{"compound": "amorphous HfO2 with 6.7 OH per nm²", "system": "(cyclopentadienyl)tris(dimethylamido)hafnium adsorbed on a full inhibitor layer of trimethoxy(phenyl)silane (bound by SiPh(OMe)3 + H* → SiC8H11O2* + CH4O; 2.5 per nm²), less one molecule per cell,, 1.19 nm² cell", "method": "rev-vdW-DF2//r2SCAN+rVV10", "remark": "not checked against measurements; one patch of a glass that a learned potential made; the reference layer relaxed to a lower form", "ΔE_ads for the molecularly adsorbed state (negative = stable) [eV]": -0.95}
{"compound": "TiN (100), bare", "system": "MoO2Br2 adsorbed on a full inhibitor layer of acetic acid (bound by AcOH → C2H3O2* + ½ H2; 5.6 per nm²), less one molecule per cell,, 1.78 nm² cell", "method": "optB88-vdW//r2SCAN+rVV10", "remark": "not checked against measurements", "ΔE_ads for the molecularly adsorbed state (negative = stable) [eV]": -2.53}
{"compound": "bare W(110)", "system": "H2 adsorbed on a full inhibitor layer of trimethoxy(phenyl)silane (bound by SiPh(OMe)3 → SiC9H13O3* + ½ H2; 1.3 per nm²), 1.48 nm² cell", "method": "transition-state theory on rev-vdW-DF2//r2SCAN+rVV10", "remark": "r2SCAN+rVV10 missed its lab check on layers' densities and losses; some of the layer's molecules broke further as it was packed", "Arrhenius activation energy for molecular desorption (250 °C) [eV]": 0.01, "lg(k_des/s⁻¹), molecular desorption, T = 150 °C": 12.9, "lg(k_des/s⁻¹), molecular desorption, T = 250 °C": 12.9, "lg(k_des/s⁻¹), molecular desorption, T = 350 °C": 12.9, "lg(k_des/s⁻¹), molecular desorption, T = 450 °C": 12.9}
{"compound": "clean Ru(0001)", "system": "Si(NCO)4 adsorbed, 1.01 nm² cell, gas at 10 Pa", "method": "transition-state theory on r2SCAN+rVV10", "log10 θeq of the intact molecule at 250 °C, neglecting reactions": 0.0}
{"compound": "bare Cu(111)", "system": "reaction Ru(C6H6)(chd) → C12H13Ru* + H* (by C-H scission; Ru(C6H6)(chd) = (benzene)(1,3-cyclohexadiene)ruthenium) at a full inhibitor layer of aniline (bound by aniline → C6H6N* + ½ H2; 5.4 per nm²), less one molecule per cell,, 1.48 nm² cell", "method": "r2SCAN+rVV10", "remark": "an unconfirmed saddle", "reacting C···H separation at the transition state [angstrom]": 1.94, "reacting H···Cu separation at the transition state [angstrom]": 1.54, "reacting C···Cu separation at the transition state [angstrom]": 1.89}
{"compound": "amorphous SiO2 with 4.1 Si-CH3 per nm²", "system": "reaction Ru(PhEt)(Et-chd) → Ru(PhEt)* + Et-chd (Ru(PhEt)(Et-chd) = (1-ethyl-1,4-cyclohexadiene)(ethylbenzene)ruthenium), 1.45 nm² cell", "method": "optB88-vdW//r2SCAN+rVV10", "remark": "not checked against measurements; may include the release of crowding strain; one patch of a glass that a learned potential made; the slab may have a lower form", "ΔEr for non-interacting reactants going to non-interacting products [eV]": 2.39}